Calculated properties

[r2SCAN shifted to the HSE06 gap] Zn2PdF8 [C2/m]: RI at 589 nm (7° from the c axis) = 1.75, refractive index at 589 nm nearly parallel to a* = 1.90, refractive index along the b axis at 589 nm = 1.92
[r2SCAN shifted to the HSE06 gap] SrSnO3 (strontium tin oxide) [#11]: RI at 589 nm (8° from the c axis) = 1.78, refractive index along the b axis at 589 nm = 1.80, refractive index at 589 nm nearly parallel to a* = 1.92
[r2SCAN+rVV10 shifted to the HSE06 gap] Pt(SO4)2 [C2/m]: refractive index along the b axis at 589 nm = 1.70, refractive index at 589 nm for light polarized at 47° to a = 2.11, RI at 589 nm (36° from the c axis) = 2.15
[r2SCAN shifted to the HSE06 gap] La2O(CN2)2 [#15]: refractive index at 589 nm for light polarized at 32° to a = 1.94, refractive index along the b axis at 589 nm = 2.12, RI at 589 nm (47° from the c axis) = 2.32